Computed values

a free-standing (100) film of 6 cation layers cut from antipolar orthorhombic (Pbca) ZrO2, indexed on a 10.1 × 5.3 × 5.1 Å cell, at -3% biaxial strain, bare / r2SCAN+rVV10 (remark: not checked against measurements) / mean bond length of O bound to 2 cations (at the surface) 2.02 Å / mean Bader charge of O bound to 2 cations (at the surface) -1.27 e / mean bond length of O bound to 3 cations (at the surface) 2.09 Å / mean Bader charge of O bound to 3 cations (at the surface) -1.32 e / mean bond length of O bound to 4 cations (at the surface) 2.20 Å / mean Bader charge of O bound to 4 cations (at the surface) -1.34 e
free-standing HfO₂ slab (parent phase: tetragonal P42/nmc, orientation: (112), cation layers: 7), 3.6 x 3.6 x 5.2 Å reference cell for hkl, uncovered surfaces / r2SCAN+rVV10 (remark: not checked against measurements; the film left that phase as it relaxed, and what it became depends on the search) / mean bond length of O bound to 2 cations (at the face with the higher vacuum level) 2.00 Å / mean Bader charge of O bound to 2 cations (at the face with the higher vacuum level) -1.26 e / mean bond length of O bound to 3 cations (at the face with the higher vacuum level) 2.10 Å / mean Bader charge of O bound to 3 cations (at the face with the higher vacuum level) -1.31 e
freestanding (110)-oriented monoclinic Hf₀.₅Zr₀.₅O₂ (P21/c) thin film with a thickness of 8 cation layers, strained -3% along both in-plane axes, Hf and Zr on alternating atomic planes, nothing adsorbed / r2SCAN+rVV10 (remark: not checked against measurements) / mean bond length of O bound to 2 cations (at the face with the higher vacuum level) 1.98 Å / mean Bader charge of O bound to 2 cations (at the face with the higher vacuum level) -1.24 e / mean bond length of O bound to 3 cations (at the face with the higher vacuum level) 2.08 Å / mean Bader charge of O bound to 3 cations (at the face with the higher vacuum level) -1.30 e